Computed values

DFT-PBEsol predicts that Na3Ba3As2Bi (space group No. 189) has an electron band mass of 0.12 m_e.

DFT-r2SCAN predicts that BSiSbN4 (space group No. 146) has an electron band mass of 0.64 m_e.

TASK predicts that Al2Ga3N2P3 (space group No. 8) has an electron band mass of 0.23 m_e.

DFT-r2SCAN gives ZrMnSc2O6 (space group No. 146) an electron band mass of 1.95 m_e.

AM05 predicts that AgKO2 (space group No. 47) (-1% biaxial strain in the (001) plane) has an electron band mass of 0.72 m_e.

SG4 predicts that cubic perovskite SnSrO3 has an electron band mass of 0.20 m_e.

rev-vdW-DF2 predicts that LuHI2 (space group No. 194) (on the lattice of LaHI2) has an electron band mass of 0.74 m_e.

DFT-PBEsol predicts that HgSe (space group No. 154) (+0.8% uniaxial strain along [1-100]) (remark: doubtful: two programs disagree under PBEsol) has an electron band mass of 1.10 m_e. In the lab, unstrained HgSe (zinc blende, F-43m) shows an electron mass of 0.03 m_e.

mBJ predicts that TlHgCsCl6 (space group No. 149) (+3% uniaxial strain along [11-20]) has an electron band mass of 2.42 m_e.

DFT-HSE06 gives PdBaS2 (space group No. 63) an electron band mass of 0.50 m_e.

r2SCAN+rVV10 predicts that C18H18Cl2N2O2 (space group P-1) (-3% biaxial strain in the (010) plane) has an electron band mass of 3.35 m_e.

DFT (LDA) gives C6H4ClNO2 (space group P-1) an electron band mass of 1.73 m_e.